Simulation summary

r2SCAN+rVV10 gives the reaction Ge-O-H* + TiCl4 → Ge-O-TiCl3* + HCl (next cycle's ligand exchange; following O-H* + GeCl4 → O-GeCl3* + HCl and then O-GeCl3* + H2O → O-GeCl2(OH)* + HCl and then O-GeCl2(OH)* + H2O → O-GeCl(OH)2* + HCl and then O-GeCl(OH)2* + H2O → O-Ge(OH)3* + HCl; the grafted Ge is bonded to one O of the surface) on α-cristobalite SiO2(101) with 4.9 single silanols per nm² (1.63 nm² cell) a computed thin-slab band gap with surface states for the starting surface of 6.47 eV, a computed thin-slab band gap including surface states at the transition state of 3.29 eV and a computed thin-slab band gap including surface states after the reaction and removal of any gaseous product of 3.84 eV.
HSE06-D3(BJ)//r2SCAN+rVV10 predicts that the etch step (*Si)2(*SiF)SiF + F2(g) → (*Si)(*SiF)SiF2 + *SiF (F2 breaking the Si-Si back bond; biaxially strained by -2%) on Si(100)-(2×1), with one F on each dimer atom (1.14 nm² cell) (remark: its k-points omit Γ, so the gap may be too wide) has a computed electronic band gap of the thin slab prior to the step, with surface states included of 1.87 eV, a pre-reaction highest occupied energy level of the slab with respect to vacuum of -6.96 eV, a slab conduction band minimum (CBM) including surface states, relative to vacuum, before reaction of -5.09 eV, a computed thin-slab band gap including surface states after the reaction step and removal of any gaseous product of 1.90 eV, an E_HOMO of the reacted slab (E_vac = 0, any gas product removed) of -7.11 eV and a lowest unoccupied energy level of the slab relative to vacuum after the reaction step and removal of any gaseous product of -5.21 eV.
HSE06-D3(BJ)//r2SCAN+rVV10 gives the etch step (*Ge)2(*GeH)GeBr + HF(g) → (*Ge)2GeBrF + *GeH2 (HF breaking the Ge-Ge dimer bond) on (100) germanium with a 2×1 dimer reconstruction and every dimer atom singly H-terminated (simulation box with 1.28 nm² in-plane area) (remark: its k-points omit Γ, so the gap may be too wide) a computed electronic band gap of the thin slab prior to the step, with surface states included of 1.75 eV, a pre-reaction highest occupied energy level of the slab with respect to vacuum of -5.41 eV, a slab conduction band minimum (CBM) including surface states, relative to vacuum, before reaction of -3.66 eV, a computed band gap of the thin slab at the transition state, including surface states of 1.49 eV and a computed HOMO–LUMO gap of the thin slab with the reaction products adsorbed, including surface states of 1.85 eV.
HSE06-D3(BJ)//r2SCAN+rVV10 gives the reaction SiH3* → SiH2* + H* (further dissociation; following SiH3(NiPr2) → SiH3* + NiPr2*; the grafted Si is bonded to one N of the surface) on bare β-Si3N4(0001) (simulation box cross-sectional area: 1.50 nm2) a computed thin-slab band gap with surface states for the starting surface of 3.58 eV, a vacuum-aligned highest occupied eigenvalue of the initial slab of -5.97 eV, a lowest unoccupied orbital energy of the unreacted slab on the vacuum scale of -2.39 eV, a computed thin-slab band gap including surface states at the transition state of 3.24 eV and a computed HOMO–LUMO gap of the thin slab with adsorbed reaction products (including surface states) of 3.01 eV.